Calculated properties

Within r2SCAN, a Ga atom (bonded to 4 O at 1.82 to 1.86 Å) in amorphous In-Ga-Zn oxide (In:Ga:Zn = 1:2:1) (defect-free, quenched sample 7) (remark: such values missed their lab check; a learned potential made the glass) is found to have a quadrupole coupling C_Q of ⁷¹Ga of 11.9 MHz and a field-gradient asymmetry η of 0.42.
Within B3LYP-D4/C-PCM, the first transition state in the aqueous cleavage of the Si-O bond of Si(CH2OH)(OH)2-OSiH3 (a cluster model of a low-k film or a silane's monolayer) by OH⁻ (3 further explicit waters, etchant at 1 mol/L, associative path; at this point: Si-O forms and H transfer) is found to have a Si-O distance (bond to the leaving group) of 1.676 Å, a magnitude of the imaginary frequency of 163 cm-1, a Si-O distance (forming bond) of 2.371 Å and an angle between the forming bond and the bond to the leaving group of 176 degrees.
an isolated Ru adatom at the A-type step (square microfacet) of Ru(0001), with every third edge site occupied by Ge was studied in r2SCAN+rVV10 (remark: this method missed its lab check on barriers; functionals disagree on its spin; the slab's magnetism may be an artefact; the added element's arrangement is assumed), where its Ehrlich-Schwoebel barrier by exchange (descent saddle less terrace saddle) equals 0.231 eV.
Within r2SCAN+rVV10, a single Mo adatom on the Cu(111) surface whose outermost layer is one-quarter Cr (remark: not checked against measurements; functionals disagree on its spin; the added element's arrangement is assumed) is found to have a hopping diffusion barrier in the easiest direction of 0.150 eV.
SiH3SiHSiH3 adsorbed on Si-terminated TaSi2(10-12) precovered with 15.7 F per nm² (1.53 nm² cell) was studied in r2SCAN+rVV10//rev-vdW-DF2 (remark: the same calculation in rev-vdW-DF2 missed its lab check on clean surfaces; the surface itself rearranges; the layer rearranges into a lower form than its reference; the search may have missed a lower arrangement of the layer; may include a further rebuilding of the surface), where its formation energy (against SiH4(g) and H2(g)) equals 0.18 eV.
An O atom (neighbours Ga at 1.85 Å (which has 4 O), Ga at 1.87 Å (4 O), Ga at 2.03 Å (4 O); 2.97 Å from the defect) at an O vacancy (charge +2; the missing O was bonded to 3 Ga and 1 Zn; nearest metals Ga at 1.9 Å, Zn at 2.4 Å, Ga at 2.4 Å, Ga at 2.5 Å and Ga at 3.2 Å) in amorphous Ga-Zn oxide (Ga:Zn = 5:1) (1 eV broadening, energy scale calibrated to ZnO's measured peak) was studied in r2SCAN with a full core hole (remark: not checked against measurements; a learned potential made the glass), where its peak cross-section of the O K-edge absorption (1st of 5 peaks) equals 1.12 Mb, its peak cross-section of the O K-edge absorption (2nd of 5 peaks) equals 0.80 Mb, its peak cross-section of the O K-edge absorption (3rd of 5 peaks) equals 0.54 Mb, its peak cross-section of the O K-edge absorption (4th of 5 peaks) equals 0.62 Mb and its peak cross-section of the O K-edge absorption (5th of 5 peaks) equals 0.58 Mb.
F on O's site in amorphous InGaZnO4 (cooled at 270 K/ps) (at an O site originally bonded to Ga at 1.82 Å, In at 2.14 Å, In at 2.32 Å) was studied in HSE06 (remark: a learned potential made the glass; not checked against measurements; one site in one model), where its Fermi level, counted upwards from the conduction band minimum, at which the ion takes two electrons and parts into a neutral O vacancy and a distant ion (charge +1) equals 0.46 eV.
A titanium–hydrogen defect pair (Ti_Hf–H_i) in hafnon (hafnium orthosilicate) (charge +1, atom: O with 1 H at 0.99 Å, 1 Si at 1.71 Å, 1 Ti at 2.30 Å and 1 Hf at 2.46 Å, 1.0 Å from the defect) was studied in PBEsol ΔSCF on r2SCAN geometries (remark: such values missed their lab check), where its core-level O 1s binding-energy shift (relative to the perfect crystal) equals 2.41 eV.
Within HSE06, a beryllium–vacancy defect pair (Be_Al–Vac_N) in wurtzite aluminum nitride (μ_tot(q = +1) = 1 μB, μ_tot(q = 0) = 0 μB) (remark: such energies were too low in their lab check) is found to have a vertical emission energy if radiative (electron capture at charge +1) of 2.64 eV, a vertical photoionization energy (electron release from charge 0) of 4.94 eV, a vertical emission energy if radiative (hole capture at charge 0) of 0.65 eV and a vertical photoionization energy (hole release from charge +1) of 2.95 eV.
the reaction cyclo[CCHCHCHCH]* → cyclo[CCCHCHCH]* + H* on Mo/N-terminated β-Mo2N(001) was studied in RPBE//rev-vdW-DF2, where its activation barrier from the adsorbed reactant equals 0.56 eV.
a shorted capacitor of wurtzite Ga0.67Sc0.33N (0001) between N-ended VN(111) electrodes (8 cation planes thick, ordered alloy with zigzag chains of the rarer cation, rock-salt VN strained to fit the film, abrupt single-domain model, planes counted from the interface that the polarization points away from) was studied in r2SCAN+rVV10 (remark: not checked against measurements; an electrode reconstructed), where its out-of-plane polar cation-anion offset in cation plane 7 equals 0.56 Å and its out-of-plane polar cation-anion offset in cation plane 8 equals 0.62 Å.
the reaction Al(N(CH3)2)2(acac)* → Al(N(CH3)2)2* + acac* on Al/Cu-terminated θ-CuAl2(101) (acac: acetylacetonate) was studied in harmonic transition-state theory on rev-vdW-DF2 (remark: this method missed its lab check on barriers; the surface itself rearranges), where its log10 of the forward rate constant in s⁻¹ (200 °C) equals 5.4, its log10 of the forward rate constant in s⁻¹ (300 °C) equals 6.8, its log10 of the forward rate constant in s⁻¹ (400 °C) equals 7.8, its log10 of the backward rate constant in s⁻¹ (300 °C, per site at unit coverages) equals 10.2 and its log10 of the reaction probability per collision from the gas (300 °C) equals 0.0.